{"formula": "SnGe", "sg": "P6_3mc, No. 186", "case": "uniaxially strained by +2.4% along [0001], zero transverse strain", "xc": "MACE-MPA-0 (machine-learned potential)", "min. optical phonon freq. at Γ (imag. as negative) [1/cm]": 45.91}
{"formula": "In6GaAlN8", "sg": "Pm, No. 6", "xc": "GFN1-xTB (tight binding)", "min. optical phonon freq. at Γ (imag. as negative) [1/cm]": 48.18}
{"formula": "MgAl2", "sg": "Fd-3m, No. 227", "case": "(001)-plane biaxial strain: +1.5%, cell clamped out of plane", "xc": "MACE-MPA-0 (machine-learned potential)", "min. optical phonon freq. at Γ (imag. as negative) [1/cm]": 105.6}
{"formula": "alpha-SnO", "sg": "P4/nmm, No. 129", "case": "-2.25% equibiaxial strain in (001)", "xc": "DFT-LDA", "min. optical phonon freq. at Γ (imag. as negative) [1/cm]": 118.6}